Simulation summary

ZrWTe8 [P422], (110) surface, 18.3 Å film by DFT-PBE => average DOS within approximately ±0.2 eV of the Fermi level 0.331 states/eV per atom
4H-niobium diselenide, 2D form, 2-layer by DFT-r2SCAN => average DOS within approximately ±0.2 eV of the Fermi level 0.889 states/eV per atom
niobium titanium oxide Nb$_{3}$TiO$_{8}$ [Cmmm, orthorhombic], (010) slab, 3.5 Å slab by DFT-PBE => average DOS within approximately ±0.2 eV of the Fermi level 0.634 states/eV per atom
Nb2W3Mo2 [C2/m], (100) surface, 14.8 Å film by DFT-r2SCAN => average DOS within approximately ±0.2 eV of the Fermi level 0.632 states/eV per atom
Li-In compound Li$_{3}$In [Fm$\bar{3}$m, cubic], (110) slab, 4.7 Å slab by WC (remark: doubtful) => average DOS within approximately ±0.2 eV of the Fermi level 0.447 states/eV per atom
CsCl-type iron rhodium, (110) slab, 6.3 Å slab by DFT-PBEsol => average DOS within approximately ±0.2 eV of the Fermi level 0.890 states/eV per atom, spin polarization P close to the Fermi level -44.01 %, max. atomic spin moment m$_{s}$ 3.153 μ_B
ordered Hf$_{0.5}$Zr$_{0.5}$N [P4/mmm, tetragonal] by DFT-PBE => average DOS within approximately ±0.2 eV of the Fermi level 0.321 states/eV per atom, avg. Fermi velocity v$_{F}$ 9.789 10⁵ m/s
CoAuGeSi [Pmn2$_{1}$, orthorhombic], (100) slab, 5.4 Å slab by DFT-PBEsol => average DOS within approximately ±0.2 eV of the Fermi level 0.643 states/eV per atom
titanium monosilicide [Cmmm, orthorhombic], (010) slab, 4.1 Å slab by DFT-PBE => average DOS within approximately ±0.2 eV of the Fermi level 0.491 states/eV per atom
NbZrN2 [P-6m2], (11-20) surface, 4.6 Å film by DFT-r2SCAN => average DOS within approximately ±0.2 eV of the Fermi level 0.730 states/eV per atom
ferrite (iron), (001) slab, 4.3 Å slab by DFT-PBE => average DOS within approximately ±0.2 eV of the Fermi level 1.220 states/eV per atom, spin polarization P close to the Fermi level -70.46 %, max. atomic spin moment m$_{s}$ 2.959 μ_B
ordered WGe$_{0.5}$Si$_{1.5}$ [Amm2, orthorhombic], (010) slab, 9.2 Å slab by PBE+rVV10L (remark: doubtful) => average DOS within approximately ±0.2 eV of the Fermi level 0.512 states/eV per atom
Nb-Mo compound NbMo$_{2}$ [P$\bar{3}$m1, trigonal], (10$\bar{1}$0) slab, 7.9 Å slab by DFT-PBEsol (remark: doubtful: the cells may differ in a second way, such as a distortion that only some of them made, so their differences needn't come from the stated change) => average DOS within approximately ±0.2 eV of the Fermi level 0.979 states/eV per atom
Hf$_{2}$ZrCN$_{2}$ [I4/mmm, tetragonal], (001) slab, 6.9 Å slab by DFT-PBE => average DOS within approximately ±0.2 eV of the Fermi level 0.256 states/eV per atom
tin carbide [Pnnm, orthorhombic], (001) slab, 7.1 Å slab by DFT-PBE => average DOS within approximately ±0.2 eV of the Fermi level 0.273 states/eV per atom
barium disilicide, (11$\bar{2}$0)-oriented film, ca. 10 Å thick, outermost barium exchanged for yttrium by DFT-PBE => average DOS within approximately ±0.2 eV of the Fermi level 0.442 states/eV per atom
L10 CuNi [P4/mmm, tetragonal], (110) slab, 15.7 Å slab by DFT-PBE (remark: doubtful) => average DOS within approximately ±0.2 eV of the Fermi level 1.258 states/eV per atom
cobalt ditelluride [P$\bar{3}$m1, trigonal], 2D form, 1-layer by DFT-r2SCAN => average DOS within approximately ±0.2 eV of the Fermi level 0.511 states/eV per atom
Rb$_{2}$SbCl$_{6}$, (111)-oriented film, approximately 12 Å thick by DFT-PBEsol => average DOS within approximately ±0.2 eV of the Fermi level 0.375 states/eV per atom
Ca-Au-Pb compound Ca$_{2}$Au$_{2}$Pb [P4/mbm, tetragonal], (100) slab, 11.9 Å slab by WC (remark: doubtful) => average DOS within approximately ±0.2 eV of the Fermi level 0.491 states/eV per atom
Fe-Co-Ni compound FeCoNi$_{2}$ [Pmmm, orthorhombic] by DFT-PBEsol => average DOS within approximately ±0.2 eV of the Fermi level 0.870 states/eV per atom, avg. Fermi velocity v$_{F}$ 3.018 10⁵ m/s, spin polarization P close to the Fermi level -62.66 %, max. atomic spin moment m$_{s}$ 2.612 μ_B
titanium platinum silicide TiPtSi$_{2}$ [Pmn2$_{1}$, orthorhombic], (100) slab, 6.0 Å slab by RPBE => average DOS within approximately ±0.2 eV of the Fermi level 0.609 states/eV per atom
iron germanide Fe$_{3}$Ge [Pm$\bar{3}$m, cubic], (111) slab, 8.3 Å slab by DFT-PBEsol => average DOS within approximately ±0.2 eV of the Fermi level 0.656 states/eV per atom, spin polarization P close to the Fermi level -55.20 %, max. atomic spin moment m$_{s}$ 2.319 μ_B
TaSi2, (0001) film, about 9 Å thick, with Mo for the outermost Ta by DFT-r2SCAN => average DOS within approximately ±0.2 eV of the Fermi level 0.564 states/eV per atom